Computed values

1. amorphous InGaZnO4 (cooled at 3 K/ps), Ga atom (with a share of the trapped electrons; neighbours O at 1.84, 1.89 and 1.99 Å; nearest metal In at 2.81 Å; 1.64 Å from the defect) at an O vacancy (charge 0; the missing O was bonded to 2 In and 1 Ga; nearest metals Ga at 1.6 Å, In at 1.8 Å, In at 2.4 Å, Ga at 3.3 Å and Zn at 3.4 Å): DFT-r2SCAN (remark: not checked against measurements; a learned potential made the glass; with the core hole its sign may differ) initial-state chemical shift of the Ga 1s binding energy from its mean in the defect-free film 0.11 eV, Ga 1s binding energy shift in the initial-state approximation, relative to the same atom without the defect 0.15 eV